r2SCAN meta-GGA run on orthorhombic BaCu4Se3 (Cmcm, #63) finished: volume = 20 Å³ per atom
PET-OMat-S (machine-learned potential) run on rhombohedral Ni3GaVSe8 (R3m, #160) finished: volume = 20 Å³ per atom